DFT results

Compound	Space group	Theory	Result
tetragonal LaIrPtSn2	P4/nmm	r²SCAN	modulus of the iridium nuclear quadrupole coupling e²Qq/h 18.6 MHz; frequency of the uppermost Ir NQR line 9.32 MHz; electric field gradient (EFG) Vzz at platinum nuclei 5.03 ×10²¹ V/m²; EFG asymmetry parameter η at the Pt site 0.00
tetragonal MgHf2Au2	P4/mbm	r²SCAN	modulus of the hafnium nuclear quadrupole coupling e²Qq/h 1435 MHz; frequency of the uppermost Hf NQR line 302 MHz; electric field gradient (EFG) Vzz at gold nuclei 15.8 ×10²¹ V/m²; EFG asymmetry parameter η at the Au site 0.65; modulus of the gold nuclear quadrupole coupling e²Qq/h 209 MHz; frequency of the uppermost Au NQR line 112 MHz